isolated slab with 7 metal-atom layers built from bulk ferroelectric Pca21 HfO$_2$ in the (010) orientation, polar axis c, bare by HSE06 on r2SCAN+rVV10 geometries (remark: this method missed its lab check; the k-mesh can miss a band edge) → ionisation energy (from the bulk band edge, face with the higher vacuum level) 8.56 eV, ionisation energy (from the bulk band edge, face with the lower vacuum level) 8.33 eV